Calculated properties

An O atom (bonded to 4 Ga; 3.73 Å from the defect) at interstitial H (charge -1; as H on metal; nearest metals Ga at 1.7 Å, Zn at 1.7 Å, Ga at 3.0 Å, Ga at 3.1 Å and Ga at 3.2 Å) in amorphous Ga-Zn oxide (Ga:Zn = 5:1) was studied in HSE06 on r²SCAN geometries (remark: such values missed their lab check; a learned potential made the glass; usually not the lowest form at this charge; includes a lasting rearrangement of the glass), where its ¹⁷O quadrupole coupling C_Q (eQV_zz/h) equals -2.22 MHz.

An O atom (bonded to 4 Ga; 2.88 Å from the defect) at interstitial H (charge -1; as a hydroxyl; nearest metals Ga at 2.5 Å, Ga at 2.5 Å, Ga at 2.7 Å, Ga at 2.9 Å and Ga at 3.1 Å) in Ga2O3 in the amorphous state was studied in HSE06 on r²SCAN geometries (remark: such values missed their lab check; a learned potential made the glass; metals trap two of the electrons), where its ¹⁷O quadrupole coupling C_Q (eQV_zz/h) equals -1.27 MHz.

An O atom (bonded to 2 In and 2 Ga; 3.78 Å from the defect) at interstitial H (charge +1; as a hydroxyl; nearest metals Ga at 2.3 Å, Ga at 2.4 Å, Ga at 2.7 Å, Ga at 2.8 Å and In at 2.9 Å) in amorphous In-Ga oxide (In:Ga = 1:1) was studied in r2SCAN (remark: such values missed their lab check; a learned potential made the glass), where its ¹⁷O quadrupole coupling C_Q (eQV_zz/h) equals 2.45 MHz and its quadrupolar asymmetry equals 0.33.

Within LAK on r²SCAN geometries, an O atom (bonded to 2 In and 1 Zn; 3.50 Å from the defect) at interstitial H (charge +1; as a hydroxyl; nearest metals Zn at 2.4 Å, Zn at 2.4 Å, Zn at 2.7 Å, In at 2.8 Å and Ga at 2.9 Å) in reduced-density amorphous InGaZnO4 (ρ = 5.24 g cm⁻³) (remark: such values missed their lab check; a learned potential made the glass; includes a lasting rearrangement of the glass) is found to have a ¹⁷O quadrupole coupling C_Q (eQV_zz/h) of 5.82 MHz.

Within LAK on r²SCAN geometries, an O atom (bonded to 2 In, 1 Ga and 1 Zn; 2.95 Å from the defect) at an O vacancy holding two H (charge +2; as one H on metal and a hydroxyl; the missing O was bonded to 1 In, 1 Ga and 1 Zn; nearest metals Zn at 1.9 Å, Ga at 2.1 Å, In at 2.9 Å, Ga at 3.3 Å and Ga at 3.3 Å) in a-InGaZnO (In:Ga:Zn = 1:2:1) (remark: such values missed their lab check; a learned potential made the glass) is found to have a ¹⁷O quadrupole coupling C_Q (eQV_zz/h) of 4.04 MHz.

An O atom (bonded to 3 Ga; 2.71 Å from the defect) at an O vacancy (charge 0; the missing O was bonded to 3 Ga; nearest metals Ga at 1.7 Å, Ga at 2.2 Å, Ga at 2.2 Å, Ga at 3.4 Å and Ga at 3.5 Å) in amorphous In-Ga oxide (In:Ga = 1:5) was studied in LAK on r²SCAN geometries (remark: such values missed their lab check; a learned potential made the glass; includes a lasting rearrangement of the glass), where its ¹⁷O quadrupole coupling C_Q (eQV_zz/h) equals 5.16 MHz.

An O atom (bonded to 3 In at 2.00 to 2.04 Å) in amorphous ternary oxide containing indium and gallium in a mole ratio of 2 to 1 (quenched sample no. 8, free of defects) was studied in HSE06 on r²SCAN geometries (remark: such values missed their lab check; a learned potential made the glass), where its ¹⁷O quadrupole coupling C_Q (eQV_zz/h) equals 5.38 MHz.

Within LAK on r²SCAN geometries, an O atom (bonded to 1 Ga and 2 Zn; 2.82 Å from the defect) at interstitial H (charge +1; as a hydroxyl; nearest metals Zn at 2.4 Å, Zn at 2.4 Å, Zn at 2.4 Å, Zn at 2.6 Å and In at 2.7 Å) in a-InGaZnO (In:Ga:Zn = 1:1:4) (remark: such values missed their lab check; a learned potential made the glass; includes a lasting rearrangement of the glass) is found to have a ¹⁷O quadrupole coupling C_Q (eQV_zz/h) of 4.58 MHz.

An O atom (bonded to 2 Ga and 1 Zn; 2.54 Å from the defect) at an O vacancy holding one H (charge -1; as H on metal; the missing O was bonded to 2 Ga and 1 Zn; nearest metals Ga at 1.3 Å, Ga at 1.7 Å, Zn at 2.1 Å, Ga at 3.0 Å and Ga at 3.5 Å) in a-InGaZnO (In:Ga:Zn = 1:4:1) was studied in LAK on r²SCAN geometries (remark: such values missed their lab check; a learned potential made the glass; metals trap two of the electrons, and in HSE06 such forms are almost never as stable as charge +1; the sign means little, as η is near 1), where its ¹⁷O quadrupole coupling C_Q (eQV_zz/h) equals 4.93 MHz.

Within LAK on r²SCAN geometries, an O atom (bonded to 3 In and 1 Ga; 2.88 Å from the defect) at an O vacancy holding two H (charge +2; as one H on metal and a hydroxyl; the missing O was bonded to 2 In and 2 Ga; nearest metals Ga at 1.8 Å, In at 2.4 Å, Ga at 2.4 Å, In at 2.4 Å and Ga at 3.4 Å) in amorphous ternary oxide containing indium and gallium in a mole ratio of 3 to 1 (remark: such values missed their lab check; a learned potential made the glass; the sign means little, as η is near 1) is found to have a ¹⁷O quadrupole coupling C_Q (eQV_zz/h) of 1.97 MHz.

Within LAK on r²SCAN geometries, an O atom (bonded to 1 Ga and 3 Zn; 3.00 Å from the defect) at an O vacancy holding one H (charge +1; as H on metal; the missing O was bonded to 2 Ga and 1 Zn; nearest metals Ga at 1.9 Å, Ga at 2.0 Å, Zn at 2.6 Å, Zn at 3.0 Å and Zn at 3.4 Å) in amorphous ternary oxide containing gallium and zinc in a mole ratio of 1 to 5 (remark: such values missed their lab check; a learned potential made the glass; the sign means little, as η is near 1) is found to have a ¹⁷O quadrupole coupling C_Q (eQV_zz/h) of 3.22 MHz.

An O atom (bonded to 2 In and 1 Ga; 2.63 Å from the defect) at interstitial H (charge -1; as H on metal; nearest metals Ga at 1.8 Å, In at 2.0 Å, In at 2.1 Å, Ga at 3.0 Å and Ga at 3.6 Å) in amorphous ternary oxide containing indium and gallium in a mole ratio of 1 to 2 was studied in LAK on r²SCAN geometries (remark: such values missed their lab check; a learned potential made the glass; usually not the lowest form at this charge), where its ¹⁷O quadrupole coupling C_Q (eQV_zz/h) equals 5.58 MHz.

Within HSE06 on r²SCAN geometries, an O atom (bonded to 1 Ga and 2 Zn; 3.21 Å from the defect) at an O vacancy holding one H (charge -1; as H on metal; the missing O was bonded to 1 Ga and 3 Zn; nearest metals Ga at 1.8 Å, Zn at 2.6 Å, Zn at 2.6 Å, Zn at 2.7 Å and Ga at 2.8 Å) in amorphous ternary oxide containing gallium and zinc in a mole ratio of 1 to 1 (remark: such values missed their lab check; a learned potential made the glass; metals trap two of the electrons; includes a lasting rearrangement of the glass) is found to have a ¹⁷O quadrupole coupling C_Q (eQV_zz/h) of 5.65 MHz.

Within r2SCAN, an O atom (bonded to 2 In and 1 Zn at 1.93 to 2.14 Å) in amorphous ternary oxide containing indium and zinc in a mole ratio of 5 to 1 (quenched sample no. 3, free of defects) (remark: such values missed their lab check; a learned potential made the glass) is found to have a ¹⁷O quadrupole coupling C_Q (eQV_zz/h) of 4.54 MHz and a quadrupolar asymmetry of 0.81.

An O atom (of a hydroxyl; neighbours Zn at 2.09 Å (which has 4 O), In at 2.19 Å (6 O), In at 2.36 Å (6 O); H at 0.987 Å; 0.99 Å from the defect) at interstitial H (charge -1; as a hydroxyl; nearest metals Zn at 2.5 Å, Ga at 2.7 Å, In at 2.7 Å, Zn at 2.7 Å and In at 2.9 Å) in a-InGaZnO (In:Ga:Zn = 3:1:1) was studied in LAK on r²SCAN geometries (remark: such values missed their lab check; a learned potential made the glass; it may ionize in a larger cell; metals trap two of the electrons, and in HSE06 such forms are almost never as stable as charge +1), where its ¹⁷O quadrupole coupling C_Q (eQV_zz/h) equals -6.20 MHz and its quadrupolar asymmetry equals 0.56.

An O atom (bonded to 3 In and 1 Ga; 2.42 Å from the defect) at interstitial H (charge -1; as H on metal; nearest metals In at 1.9 Å, In at 2.1 Å, Ga at 2.3 Å, Ga at 2.6 Å and In at 2.8 Å) in a-InGaZnO (In:Ga:Zn = 10:1:1) was studied in r2SCAN (remark: such values missed their lab check; a learned potential made the glass; usually not the lowest form at this charge), where its ¹⁷O quadrupole coupling C_Q (eQV_zz/h) equals -3.90 MHz and its quadrupolar asymmetry equals 0.89.